RuTi4Ge [P-3m1, No. 164] / DFT-r2SCAN (remark: the magnetic order is undecided) / net magnetization 0.10 Bohr magnetons per atom
RuGa5O4 [P21/c, No. 14] / DFT-r2SCAN / formation energy -1.45 eV atom⁻¹